Calculated properties

- MnCd3O4 [Pm-3m]: LDA magnetization M 0.0 μB/atom
- Ti2FeMnO6 [R3], under 4.5 GPa pressure: HSE06 magnetization M 0.1 μB/atom
- FeBiI [Pmn21], -1.5% uniaxial strain along [001]: PBEsol magnetization M 0.5 μB/atom
- Ni2Rb3KO4 [Amm2], -1.2% (001) biaxial strain: PBE magnetization M 0.4 μB/atom